Mo(CO)6 adsorbed on Si-terminated tetragonal MoSi2(112) precovered with 4.8 I per nm² (1.65 nm² cell) was studied in rev-vdW-DF2, where its longest Mo-C bond length within the adsorbate equals 2.06 Å and its C-O bond length within the adsorbate equals 1.15 Å.